{"compound": "N1 Ta1 Y1", "space_group": "P4/nmm, no. 129", "method": "r2SCAN", "average volume per atom [Å^3/atom]": 15.9}
{"compound": "Mn1 O3 Zr1", "space_group": "Ibca, no. 73", "method": "r2SCAN+U", "average volume per atom [Å^3/atom]": 12.6}